## adsorbate-free Pt (111) facet, surface Pt atom (bonded to H and 9 Pt; 0.2 Å above the adsorbate-free surface's top heavy atom) beside reacted HCl (split into Cl (on Pt) and H (on Pt)), surface coverage 0.94 nm⁻²
PBEsol ΔSCF on r2SCAN+rVV10 geometries results
remark: other products may be lower
Pt 4f7/2 binding energy (referenced to the Fermi level, calibrated to one measured line): 71.52 eV
XPS chemical shift of Pt 4f7/2 from the substrate component: 0.46 eV